| Compound | Space group | Case | Theory | Remark | Net magnetic moment [μB/atom] | experimental value |
|---|---|---|---|---|---|---|
| Ag | - | (0001) surface slab, about 14 Å thick, with Ni for the outermost Ag | PW91 | doubtful | 0.21 | - |
| MnFe5 | P2/m | (100) surface, 7.2 Å film | PBEsol | doubtful | 1.88 | - |
| CeTe3 | Cmcm | 2D form, 2 layers | PBE+D3(BJ) | - | 0.18 | - |
| Cu2Sb-type MnAlGe | - | - | PBE | - | 0.59 | saturation moment per atom = 0.567 μB (Cu2Sb type, spontaneous moment) |
| B20 MnSi | P213 | (001) surface, 6.8 Å film | PBEsol | - | 0.86 | - |
| SrBaIrO4 | I4mm | - | SCAN | doubtful | 0.11 | - |
| Ni | - | (111) slab, 8.0 Å film | PBE | - | 0.67 | - |
| fcc Co | - | (001) slab, 14.0 Å film | PBEsol | - | 1.63 | - |
| Sr2CoReO6 | I4/m | (100) slab, 11.2 Å film | PBE | not the ground state | 0.20 | - |
| CoAl2 | P-3m1 | (11-20) surface, 5.5 Å film | PBEsol | - | 0.28 | - |
| EuSrO2 | P4/mmm | (110) slab, 5.1 Å film | PBE | - | 1.72 | - |
| BaMn2P2 | I4/mmm | (101) slab, 7.2 Å film | r2SCAN | - | 1.05 | - |
| orthorhombic MnP | Pnma | (100) slab, 10.4 Å film | PBE | - | 0.94 | - |
| NiAs-type CrSb | P63/mmc | (10-10) surface, 13.5 Å film | LDA | doubtful | 1.23 | - |
| Fe2Ni | C2/m | - | PBEsol | - | 1.78 | - |
| CoAg | P-6m2 | (11-20) slab, 4.1 Å film | PBE | - | 0.94 | - |